intermetallic Pt8Ni2ZnHg in I4/mmm
functional: MACE-MPA-0 (machine-learned potential)
formation energy: -0.10 eV atom⁻¹

LiAuMoO4 in I-4
functional: r²SCAN
formation energy: -1.56 eV atom⁻¹

cobalt vanadium oxide (CoVO3) in Cmcm
functional: GGA-PBEsol
remark: doubtful
formation energy: -1.68 eV atom⁻¹

lithium nitride (LiN3) in R-3m
functional: DFT-LDA
formation energy: -0.61 eV atom⁻¹
lab value: LiN3 (C2/m): formation enthalpy 2.6 kcal/mol (298 K)

Hf2TiTe6 in P-3m1
functional: HSE06+D3(BJ)
formation energy: -0.93 eV atom⁻¹

Mo2CoP in Amm2
functional: HSE
remark: doubtful: it includes the strain energy of another functional's geometry
formation energy: -0.13 eV atom⁻¹

intermetallic MnCoNi3 in Cm
functional: DFT-LDA
remark: doubtful: it includes the strain energy of another functional's geometry
formation energy: 0.07 eV atom⁻¹

Sr2CP2ClBr in Cm
functional: r²SCAN
formation energy: -1.32 eV atom⁻¹

silver bismuth oxide (AgBi3O6) in P2/m
functional: PBEsol+D3(BJ)
formation energy: -1.06 eV atom⁻¹

zirconium palladium nickel germanide (ZrPdNiGe) in F-43m
functional: r²SCAN
formation energy: -0.52 eV atom⁻¹

SnSi5C6 in P31m
functional: MS2
remark: doubtful: it includes the strain energy of another functional's geometry
formation energy: -0.07 eV atom⁻¹

MgGe4O9 in C2
functional: HSE
formation energy: -1.78 eV atom⁻¹

intermetallic TaTiMo2 in Cmmm
functional: GGA-PBEsol
formation energy: -0.08 eV atom⁻¹

strontium silver aluminum germanide (SrAg2AlGe) in Imm2
functional: r2SCAN+SOC
remark: doubtful: it includes the strain energy of another functional's geometry
formation energy: -0.34 eV atom⁻¹

intermetallic MgLaScIn in F-43m
functional: GGA-PBEsol
formation energy: -0.31 eV atom⁻¹

Lu4CNO2 in I4/mmm
functional: OFR2
remark: doubtful: it includes the strain energy of another functional's geometry
formation energy: -2.26 eV atom⁻¹